DFT results

r2SCAN with HSE06's opening run on amorphous SiO₂/largely crystalline HfO₂ with a layer of Ge-Lu oxide containing 50% Ge and 50% Lu (remark: a learned potential made the glass) finished: calculated slab band gap = 4.771 eV
r2SCAN+rVV10 run on HfS₃(001) [P2₁/m] on an YF₃(010) [Pnma] substrate finished: ideal work of separation = 0.28 J m-2, shortest interatomic distance across the interface = 2.95 Å, potential step due to the interface dipole = -0.35 eV
HSE06 + SOC run on CdSe₀.₈₇₅S₀.₁₂₅/Cd₀.₈₁₂₅Hg₀.₁₈₇₅Se interface on GaSb(001) finished: conduction band offset Ec(Hg₀.₁₈₇₅Cd₀.₈₁₂₅Se) − Ec(CdS₀.₁₂₅Se₀.₈₇₅) = -0.242 eV, valence band offset Ev(CdS₀.₁₂₅Se₀.₈₇₅) − Ev(Hg₀.₁₈₇₅Cd₀.₈₁₂₅Se) = -0.155 eV, calculated Eg(CdS₀.₁₂₅Se₀.₈₇₅) = 1.432 eV, calculated Eg(Hg₀.₁₈₇₅Cd₀.₈₁₂₅Se) = 1.035 eV
DFT-r2SCAN run on Ge replacing Si at the interface between C49-TiSi₂(010) and Si(001), 0.84×10¹⁴ per cm² (remark: an idealized interface; this method failed its lab check) finished: ΔΦBn (doped − undoped) = 0.01 eV
r2SCAN+rVV10 run on Mo0.5W0.5Te2 on WSTe finished: interlayer binding energy per unit area = 17.68 meV Å⁻², interlayer distance = 3.965 Å, interface dipole barrier = 0.058 eV
r2SCAN+rVV10 with HSE06 band edges run on ZnGa₂Te₄(100) [I4̄]/ThOSe(001) [P4/nmm] finished: valence band offset Ev(ZnGa₂Te₄) − Ev(ThOSe) = 0.05 eV, conduction band offset Ec(ZnGa₂Te₄) − Ec(ThOSe) = 0.28 eV
r2SCAN+rVV10 with HSE06 band edges run on BeTe(100) [F4̄3m]/GaAs(100) [F4̄3m], fit 2 finished: valence band offset Ev(BeTe) − Ev(GaAs) = -0.01 eV
DFT-HSE06 run on B in place of Si at the interface of CoSi2(110) on Si(110), 1.59×10¹⁴ per cm² (remark: another sort of site lies lower; an idealized interface; the same calculation in r2SCAN failed its lab check) finished: ΔΦBn (doped − undoped) = 0.54 eV
r2SCAN+rVV10 with HSE06 band edges run on 1L-WSSe (S side down)/Mg(101̄0) interface (remark: this method failed a lab check: a barrier's change between two contacts, against spectra) finished: n-type barrier height = 0.297 eV, p-type barrier height = 1.633 eV
DFT-HSE06 run on interstitial Cl at the Sc₃Si₅(112̄0)/Si(001) interface, 1.12×10¹⁴ per cm² (remark: another sort of site lies lower; a lone dopant may differ; an idealized interface; the same calculation in r2SCAN failed its lab check) finished: ΔE (interstitial in Si bulk minus main interface site) = 3.47 eV, E_rel of the interface interstitial vs. the main interface site = 0.00 eV, relative energy of the impurity substituting for Si at the interface, referenced to the main interface site = -0.75 eV, relative energy of an interstitial in the bulk of Sc₃Si₅ (main interface site as zero) = 1.60 eV
r2SCAN with HSE06 band edges run on interface between Co₃Mg and amorphous ZrO₂ (remark: a learned potential made the glass; doubtful) finished: p-type barrier height = 4.328 eV
r2SCAN+rVV10 run on ScAs(100) [Fm3̄m] on a NiO(100) [Fm3̄m] substrate finished: shortest interatomic distance across the interface = 2.08 Å, potential step due to the interface dipole = 0.18 eV
r2SCAN+rVV10 with HSE06 band edges run on LaRh₂(110) [Fd3̄m] deposited on Th₃Sb₄(110) [I4̄3d] (remark: this method failed a lab check: a barrier's change between two metals on one substrate) finished: n-type barrier height = -0.03 eV, p-type barrier height = 0.16 eV
r2SCAN+rVV10 run on P42/mnm CrO2(100) on R-3m Sb2Te3(0001) (remark: this method failed a lab check: work of separation) finished: ideal work of separation = 0.34 J m-2
DFT-r2SCAN run on P substituting for Si at the NiSi(212)/Si(001) interface, 1.69×10¹⁴ per cm² (remark: a nearly equal site gives another shift; the contact is strongly strained; an idealized interface; this method failed its lab check) finished: energy on the substitutional site in the interior of Si relative to the main interface site = 0.76 eV, energy change on moving the dopant from the main interface site to the Si lattice site in the seventh atomic layer on the Si side = 0.60 eV, energy at the substitutional site in the third Si atomic layer relative to the main interface site = 0.13 eV, E(Si site, 2nd atomic layer of Si) − E(main interface site) = 0.10 eV, energy on the substitutional site in the first atomic layer of Si relative to the main interface site = 0.00 eV, ΔE (substituting for Si in bulk NiSi, relative to the main interface site) = 0.61 eV
r2SCAN+rVV10 with HSE06 band edges run on Pbcn Rh2O3(100) on R-3m B6O(01-12) finished: valence band offset Ev(Rh₂O₃) − Ev(B₆O) = -1.32 eV, conduction band offset Ec(Rh₂O₃) − Ec(B₆O) = -1.56 eV
r2SCAN+rVV10 run on film of Pt(111) on CoSi(110) (remark: this method failed its lab check) finished: ideal work of separation = 4.22 J m-2, work of adhesion (capped at twice the metal surface energy) = 4.20 J m-2
r2SCAN+rVV10 with HSE06 band edges run on film of Pd(001) on NaTaO₃(120) finished: n-type barrier height = 0.85 eV
r2SCAN+rVV10 run on YSb(100) [Fm3̄m] on an AlN(101̄0) [P6₃mc] substrate finished: shortest interatomic distance across the interface = 2.23 Å, potential step due to the interface dipole = -0.01 eV
r2SCAN+rVV10 run on Bi₂O₂Se(101) [I4/mmm] on a CaF₂(111) [Fm3̄m] substrate finished: ideal work of separation = 0.25 J m-2, shortest interatomic distance across the interface = 2.69 Å, potential step due to the interface dipole = 0.16 eV
r2SCAN+rVV10 run on KNbO₃(010) [Amm2] on an YFeO₃(001) [Pnma] substrate finished: ideal work of separation = 2.39 J m-2, shortest interatomic distance across the interface = 2.02 Å, potential step due to the interface dipole = 0.28 eV
r2SCAN+rVV10 run on Al₄C₃(0001) [R3̄m] on a MoS₂(0001) [P6₃/mmc] substrate finished: ideal work of separation = 0.78 J m-2, shortest interatomic distance across the interface = 2.60 Å, potential step due to the interface dipole = -1.16 eV
r2SCAN+rVV10 run on P6/mmm TaB2(10-12) on R-3m CuRhO2(01-12) (remark: this method failed a lab check: work of separation) finished: ideal work of separation = 3.49 J m-2
r2SCAN with HSE06 band edges run on ZrMo₂/4H-SiC(0001) interface (remark: this method failed its lab check) finished: n-type barrier height = 0.99 eV, p-type barrier height = 2.15 eV
r2SCAN+rVV10 with HSE06 band edges run on Cs₂SnCl₆(110) [Fm3̄m]/Lu₂O₃(110) [Ia3̄] finished: valence band offset Ev(Cs₂SnCl₆) − Ev(Lu₂O₃) = -1.90 eV, conduction band offset Ec(Cs₂SnCl₆) − Ec(Lu₂O₃) = -3.69 eV
r2SCAN+rVV10 with HSE06 band edges run on TiC(100) [Fm3̄m] deposited on PrOBr(001) [P4/nmm] (remark: this method failed a lab check: a barrier's change between two metals on one substrate; 4f levels left out) finished: n-type barrier height = 2.04 eV, p-type barrier height = 3.33 eV
r2SCAN with hybrid band edges run on amorphous Zr0.7La0.3O1.13N0.48 on 4H-SiC (remark: a learned potential made the glass) finished: valence band offset (barrier for holes) = 1.132 eV
r2SCAN+rVV10 run on P-6m2 WN(10-10) on F-43m GaN(100) (remark: this method failed a lab check: work of separation) finished: ideal work of separation = 3.06 J m-2
DFT-r2SCAN run on MoIr/GaSb(001) interface finished: interface energy per unit area = 0.60 J m-2
DFT-r2SCAN run on Y₃Ge₅/AlSb(001) interface finished: interface energy per unit area = 0.12 J m-2
r2SCAN+rVV10 run on YF₃(010) [Pnma] on a TaN(100) [Fm3̄m] substrate (remark: an idealized interface; this method failed its lab check) finished: high-frequency (clamped-ion) inverse interface capacitance = 0.3 m²/F, clamped-ion EOT penalty = 0.1 Å
DFT-r2SCAN run on YGa/AlP(110) interface finished: interface energy per unit area = -0.20 J m-2